Relaxed structures from a DFT study of Cr on Al's site in AlN (P63mc)

They can include metastable forms and reference structures, such as a clean host or a free molecule. Learned potentials proposed many of the starting structures, and made any amorphous part.

A periodic cell (Al79CrN80, charge +1, net moment 2 μB), relaxed in HSE06:
160
Lattice="-12.4285 0 0 6.2142 -5.3817 9.9579 -1.5536 13.4542 0" pbc="T T T"
Al -12.426 1.797 0.002
Al -9.321 1.797 0.004
Al -6.217 1.796 0.002
Al -3.106 1.796 0.003
Al -10.875 4.484 0.004
Al -7.769 4.481 0.002
Al -4.661 4.475 0.001
Al -1.552 4.482 0.001
Al -6.213 7.143 0.011
Al -3.108 7.143 0.011
Al -12.426 7.173 0.003
Al -9.324 7.173 0.003
Al -10.875 9.867 0
Al -7.794 9.884 0.011
Al -1.527 9.884 0.011
Al -12.421 12.563 0.002
Al -9.329 12.563 0.002
Al -6.243 12.572 0.011
Al -3.079 12.572 0.011
N -4.66 9.866 1.848
N -10.874 -0.897 1.901
N -7.767 -0.897 1.901
N -4.662 -0.897 1.899
N -1.551 -0.897 1.9
N -9.321 1.794 1.904
N -6.214 1.793 1.901
N -3.107 1.792 1.901
N 0 1.793 1.903
N -10.875 4.485 1.907
N -7.767 4.484 1.903
N -4.66 4.484 1.901
N -1.553 4.484 1.902
N -9.32 7.176 1.904
N -6.213 7.173 1.9
N -3.107 7.173 1.9
N 0 7.176 1.904
N -10.874 9.867 1.899
N -7.769 9.868 1.899
N -1.551 9.868 1.9
Al -10.874 0.898 2.492
Al -7.768 0.897 2.492
Al -4.662 0.903 2.494
Al -1.552 0.903 2.494
Al -9.32 3.587 2.492
Al -6.214 3.586 2.491
Al -3.107 3.587 2.491
Al 0 3.587 2.491
Al -10.875 6.278 2.492
Al -7.772 6.274 2.493
Al -4.66 6.272 2.497
Al -1.549 6.274 2.493
Al -9.326 8.968 2.493
Al -6.235 8.958 2.488
Al -3.086 8.957 2.488
Al 0.006 8.968 2.493
Al -10.874 11.661 2.492
Al -7.773 11.664 2.497
Al -4.661 11.685 2.488
Al -1.548 11.664 2.497
N -9.321 -1.794 4.391
N -6.214 -1.794 4.391
N -3.107 -1.8 4.378
N 0 -1.794 4.392
N -7.767 0.896 4.392
N -4.66 0.895 4.391
N -1.555 0.895 4.392
N 1.553 0.896 4.393
N -9.32 3.588 4.397
N -6.213 3.587 4.392
N -3.108 3.587 4.392
N -0.002 3.587 4.397
N -7.766 6.281 4.393
N -4.661 6.279 4.391
N -1.555 6.281 4.393
N 1.554 6.281 4.397
N -9.319 8.971 4.392
N -6.208 8.974 4.378
N -3.113 8.974 4.378
N -0.001 8.971 4.391
Al -7.768 -0.897 4.981
Al -4.661 -0.897 4.98
Al -1.553 -0.899 4.98
Al 1.555 -0.898 4.981
Al -9.32 1.79 4.976
Al -6.213 1.792 4.98
Al -3.108 1.793 4.98
Al -0.001 1.789 4.976
Al -7.763 4.485 4.976
Al -4.661 4.483 4.98
Al -1.558 4.485 4.976
Al 1.554 4.484 4.967
Al -9.319 7.178 4.977
Al -6.212 7.177 4.979
Al -3.109 7.177 4.979
Al -0.003 7.179 4.977
Al -7.767 9.869 4.98
Al -4.661 9.868 4.986
Al -1.554 9.868 4.98
Al 1.554 9.868 4.98
N -6.212 -3.589 6.879
N -3.107 -3.587 6.88
N -0.002 -3.59 6.879
N 3.108 -3.589 6.881
N -7.767 -0.898 6.882
N -4.658 -0.899 6.879
N -1.555 -0.899 6.879
N 1.554 -0.899 6.881
N -6.213 1.793 6.881
N -3.107 1.793 6.881
N 0 1.793 6.884
N 3.107 1.793 6.884
N -7.767 4.486 6.884
N -4.66 4.485 6.881
N -1.554 4.486 6.883
N 1.554 4.484 6.885
N -9.32 7.175 6.883
N -6.213 7.179 6.878
N -3.108 7.178 6.878
N 0 7.175 6.883
Al -0.004 3.585 7.43
Al 3.112 3.585 7.43
Al 1.554 6.284 7.431
Al -6.212 -1.794 7.469
Al -3.108 -1.794 7.473
Al -0.001 -1.795 7.468
Al 3.108 -1.794 7.469
Al -7.764 0.894 7.466
Al -4.66 0.895 7.469
Al -1.557 0.894 7.466
Al 1.554 0.891 7.465
Al -6.211 3.585 7.465
Al -3.11 3.585 7.465
Al -7.763 6.282 7.465
Al -4.661 6.28 7.467
Al -1.558 6.282 7.464
Al -6.213 8.972 7.472
Al -3.108 8.971 7.471
Al 0 8.974 7.466
Al 3.108 8.974 7.466
N -4.66 -4.483 9.371
N -1.554 -4.483 9.371
N 1.556 -4.488 9.368
N 4.659 -4.488 9.369
N -6.214 -1.793 9.37
N -3.107 -1.792 9.372
N -0.001 -1.794 9.369
N 3.108 -1.795 9.37
N -4.661 0.897 9.371
N -1.552 0.901 9.369
N 1.554 0.894 9.369
N 4.659 0.901 9.37
N -6.218 3.586 9.368
N -3.103 3.586 9.368
N 0.013 3.596 9.372
N 3.093 3.596 9.373
N -7.765 6.281 9.368
N -4.661 6.278 9.368
N -1.557 6.281 9.368
N 1.553 6.263 9.372
Cr 1.553 4.484 9.922

A periodic cell (Al79CrN80, net moment 3 μB), relaxed in HSE06:
160
Lattice="-12.4285 0 0 6.2142 -5.3817 9.9579 -1.5536 13.4542 0" pbc="T T T"
Al -12.452 1.829 0.007
Al -9.319 1.823 0.003
Al -7.761 4.49 0.003
Al -4.664 4.485 0.001
Al -1.565 4.496 0.001
Al -12.43 7.169 0
Al -9.314 7.162 0.003
Al -6.211 7.176 0.002
Al -3.112 7.175 0.002
Al -10.862 9.829 0.007
Al -7.764 9.86 0
Al -4.658 9.868 0.001
Al -1.55 9.851 0.002
Al -9.302 12.547 0.003
Al -6.21 12.558 0.001
Al -3.113 12.565 0.001
N -10.866 -0.891 1.902
N -7.763 -0.899 1.9
N -4.658 -0.897 1.901
N -1.553 -0.894 1.899
N -9.319 1.801 1.901
N -6.216 1.792 1.899
N -3.11 1.795 1.899
N -0.008 1.805 1.905
N -10.876 4.485 1.9
N -7.765 4.487 1.905
N -4.662 4.486 1.903
N -1.558 4.488 1.902
N -9.317 7.169 1.906
N -6.212 7.176 1.904
N -3.11 7.175 1.905
N -0.001 7.172 1.901
N -10.871 9.854 1.905
N -7.765 9.864 1.903
N -4.659 9.867 1.903
N -1.551 9.863 1.901
Al -10.879 0.909 2.481
Al -7.769 0.896 2.487
Al -4.662 0.897 2.489
Al -1.556 0.9 2.49
Al -9.322 3.593 2.491
Al -6.214 3.585 2.489
Al -3.108 3.588 2.49
Al -0.004 3.595 2.493
Al -10.875 6.277 2.49
Al -7.763 6.279 2.498
Al -4.662 6.279 2.496
Al -1.555 6.28 2.492
Al -9.317 8.964 2.491
Al -6.212 8.968 2.494
Al -3.106 8.97 2.49
Al 0.001 8.966 2.492
Al -10.869 11.652 2.48
Al -7.764 11.659 2.489
Al -4.659 11.662 2.489
Al -1.551 11.66 2.478
N -9.322 -1.795 4.383
N -6.214 -1.792 4.388
N -3.106 -1.792 4.389
N 0.002 -1.793 4.382
N -7.769 0.897 4.387
N -4.661 0.897 4.389
N -1.554 0.898 4.389
N 1.552 0.899 4.384
N -9.322 3.59 4.39
N -6.215 3.585 4.388
N -3.106 3.586 4.389
N 0 3.591 4.393
N -7.762 6.281 4.403
N -4.663 6.279 4.401
N -1.554 6.278 4.392
N 1.554 6.279 4.39
N -9.321 8.969 4.39
N -6.214 8.968 4.399
N -3.107 8.97 4.39
N -0.001 8.968 4.391
Al -7.77 -0.896 4.975
Al -4.661 -0.897 4.979
Al -1.551 -0.896 4.975
Al 1.554 -0.896 4.972
Al -9.323 1.794 4.976
Al -6.215 1.791 4.978
Al -3.107 1.792 4.979
Al 0 1.795 4.977
Al -7.767 4.481 4.978
Al -4.66 4.478 4.976
Al -1.555 4.484 4.981
Al 1.554 4.486 4.981
Al -9.323 7.177 4.978
Al -6.211 7.178 4.997
Al -3.104 7.177 4.98
Al 0 7.175 4.979
Al -7.771 9.87 4.976
Al -4.658 9.87 4.978
Al -1.553 9.868 4.977
Al 1.553 9.867 4.976
N -6.225 -3.579 6.871
N -3.104 -3.582 6.877
N -0.002 -3.588 6.879
N 3.104 -3.586 6.877
N -7.773 -0.895 6.875
N -4.662 -0.898 6.879
N -1.55 -0.896 6.875
N 1.552 -0.897 6.875
N -6.215 1.789 6.878
N -3.105 1.788 6.878
N 0.001 1.794 6.878
N 3.105 1.793 6.876
N -7.766 4.478 6.875
N -4.658 4.471 6.872
N -1.553 4.482 6.882
N 1.555 4.486 6.881
N -9.324 7.178 6.877
N -6.208 7.18 6.922
N -3.102 7.174 6.879
N 0.001 7.175 6.879
Al -6.221 -1.787 7.469
Al -3.105 -1.787 7.468
Al 0 -1.794 7.467
Al 3.104 -1.792 7.466
Al -7.771 0.898 7.467
Al -4.66 0.896 7.469
Al -1.55 0.896 7.467
Al 1.553 0.896 7.467
Al -6.213 3.582 7.468
Al -3.104 3.579 7.472
Al 0.002 3.587 7.47
Al 3.107 3.585 7.47
Al -7.78 6.269 7.458
Al -4.641 6.257 7.463
Al -1.549 6.276 7.469
Al 1.553 6.279 7.47
Al -6.221 9.002 7.464
Al -3.11 8.969 7.468
Al -0.002 8.97 7.466
Al 3.104 8.973 7.467
N -1.564 -4.489 9.371
N 1.549 -4.485 9.367
N 4.654 -4.477 9.367
N -4.686 -4.366 9.355
N -6.232 -1.766 9.368
N -3.099 -1.773 9.368
N -0.001 -1.796 9.369
N 3.101 -1.791 9.368
N -4.659 0.897 9.37
N -1.545 0.895 9.368
N 1.552 0.895 9.369
N 4.654 0.903 9.368
N -6.211 3.577 9.367
N -3.092 3.563 9.371
N 0.005 3.587 9.37
N 3.105 3.582 9.37
N -7.811 6.246 9.353
N -4.588 6.2 9.356
N -1.539 6.274 9.369
N 1.553 6.28 9.369
Cr -6.197 7.19 9.892
Al -0.004 -3.59 9.956
Al 3.1 -3.584 9.956
Al -4.665 -0.894 9.956

A periodic cell (Al79CrN80, charge -1, net moment 4 μB), relaxed in HSE06:
160
Lattice="-12.4285 0 0 6.2142 -5.3817 9.9579 -1.5536 13.4542 0" pbc="T T T"
Al -12.43 1.809 0
Al -9.32 1.808 -0.001
Al -7.757 4.491 0.002
Al -1.561 4.493 0.001
Al -9.314 7.162 0.003
Al -3.116 7.167 0.002
Al -9.315 12.55 -0.001
Al -6.214 12.562 0.005
N -7.76 -0.897 1.907
N -4.66 -0.894 1.906
N -1.559 -0.896 1.907
N -9.316 1.802 1.907
N -6.213 1.793 1.9
N -3.107 1.795 1.901
N -0.004 1.803 1.908
N -10.875 4.484 1.9
N -7.762 4.488 1.905
N -4.66 4.484 1.902
N -1.557 4.487 1.903
N -9.317 7.168 1.905
N -6.212 7.175 1.9
N -3.111 7.169 1.905
N 0 7.173 1.9
N -10.871 9.857 1.905
N -7.765 9.865 1.902
N -4.662 9.867 1.902
N -1.556 9.858 1.905
N -10.874 -0.896 2.019
Al -10.874 0.898 2.492
Al -7.771 0.894 2.488
Al -4.66 0.898 2.491
Al -1.549 0.895 2.488
Al -9.32 3.589 2.488
Al -6.213 3.584 2.488
Al -3.106 3.587 2.489
Al -0.001 3.59 2.491
Al -10.875 6.277 2.487
Al -7.762 6.279 2.496
Al -4.664 6.278 2.495
Al -1.554 6.279 2.489
Al -9.321 8.967 2.485
Al -6.213 8.969 2.491
Al -3.107 8.969 2.485
Al 0 8.973 2.487
Al -10.875 11.659 2.492
Al -7.767 11.662 2.489
Al -4.66 11.663 2.489
Al -1.552 11.66 2.491
N -9.31 -1.801 4.403
N -6.211 -1.792 4.389
N -3.109 -1.792 4.389
N -0.011 -1.801 4.403
N -7.767 0.898 4.392
N -4.66 0.897 4.392
N -1.553 0.899 4.393
N 1.553 0.912 4.404
N -9.322 3.592 4.388
N -6.213 3.584 4.384
N -3.105 3.587 4.388
N -0.001 3.594 4.394
N -7.762 6.28 4.397
N -4.665 6.278 4.396
N -1.553 6.278 4.387
N 1.552 6.278 4.386
N -9.321 8.967 4.383
N -6.213 8.965 4.394
N -3.108 8.967 4.383
N 0 8.968 4.391
Al -7.766 -0.898 4.981
Al -4.66 -0.899 4.982
Al -1.555 -0.898 4.981
Al 1.554 -0.897 4.956
Al -9.321 1.797 4.98
Al -6.215 1.792 4.98
Al -3.106 1.793 4.981
Al 0 1.798 4.981
Al -7.766 4.481 4.976
Al -4.661 4.479 4.977
Al -1.555 4.487 4.983
Al 1.555 4.487 4.982
Al -9.323 7.177 4.975
Al -6.213 7.176 5.007
Al -3.105 7.177 4.975
Al 0 7.176 4.979
Al -7.771 9.867 4.974
Al -4.657 9.868 4.975
Al -1.555 9.864 4.98
Al 1.556 9.864 4.98
N -6.225 -3.581 6.863
N -3.095 -3.581 6.864
N 0.002 -3.59 6.88
N 3.106 -3.589 6.88
N -7.768 -0.894 6.88
N -4.66 -0.9 6.883
N -1.552 -0.894 6.88
N 1.553 -0.897 6.87
N -6.213 1.789 6.88
N -3.106 1.79 6.88
N -0.001 1.798 6.883
N 3.108 1.793 6.88
N -7.767 4.47 6.864
N -4.659 4.469 6.864
N -1.555 4.486 6.883
N 1.556 4.486 6.883
N -9.331 7.181 6.863
N -6.213 7.176 6.921
N -3.096 7.18 6.863
N 0 7.175 6.876
Al -6.217 -1.794 7.475
Al -3.103 -1.794 7.476
Al 0.002 -1.794 7.462
Al 3.106 -1.793 7.462
Al -7.769 0.898 7.47
Al -4.66 0.894 7.472
Al -1.552 0.897 7.471
Al 1.553 0.895 7.462
Al -6.214 3.587 7.469
Al -3.108 3.584 7.478
Al 0.001 3.591 7.473
Al 3.109 3.586 7.477
Al -7.793 6.263 7.476
Al -4.634 6.262 7.477
Al -1.553 6.283 7.477
Al 1.554 6.283 7.477
Al -6.214 9.001 7.476
Al -3.108 8.968 7.469
Al 0 8.968 7.469
Al 3.109 8.968 7.469
N -4.661 -4.301 9.322
N -4.508 6.186 9.322
N 4.509 6.188 9.321
N -1.548 -4.481 9.367
N 1.554 -4.48 9.37
N 4.655 -4.479 9.368
N -6.234 -1.766 9.372
N -3.087 -1.766 9.373
N 0.004 -1.794 9.367
N 3.103 -1.791 9.367
N -4.66 0.894 9.371
N -1.543 0.897 9.37
N 1.549 0.889 9.366
N 4.655 0.901 9.371
N -6.214 3.577 9.367
N -3.091 3.555 9.374
N 0.002 3.588 9.371
N 3.091 3.559 9.374
N -1.529 6.282 9.373
N 1.53 6.284 9.373
Al -0.001 -3.589 9.955
Al 3.108 -3.586 9.955
Al -4.661 -0.903 9.954
Al 1.552 -0.9 9.956
Al -6.215 1.792 9.956
Al 0.003 1.797 9.956
Al -4.649 4.474 9.956
Al -1.556 4.487 9.955
Al 1.557 4.49 9.955
Al 4.65 4.476 9.955
Cr -6.212 7.18 9.95
Al 3.101 7.17 9.956
